Simulation summary

1. Au3Pt/Ir/Ag(111) at 150 °C: PBE metal–CO stretching wavenumber at the top site 501 cm⁻¹, C–O stretching frequency of atop CO 2054 cm⁻¹